Calculated properties

When the reaction Mo(CH2CHCH2)Cp(CO)2* → Mo(cyclo[CCHCHCHCH])(CH2CHCH2)(CO)2* + H* on Mo(110) precovered with 1.1 (Cp) per nm² (slab cell with a surface area of 1.75 nm²) is calculated with rev-vdW-DF2 (remark: this method missed its lab check on clean surfaces' barriers), the transition-state energy relative to the gas-phase reactant is -4.30 eV and the transition-state energy relative to that on the clean surface, both referenced to the gas phase is -0.08 eV.
When C2H2(ads) → 2 CH(ads) on Ru(0001) with 3.9 preadsorbed O atoms per nm² (slab cell with a surface area of 1.02 nm²) is calculated with rev-vdW-DF2 (remark: this method missed its lab check on clean surfaces' barriers; any barrier to entering the layer is left out), the transition-state energy relative to the gas-phase reactant is -1.81 eV.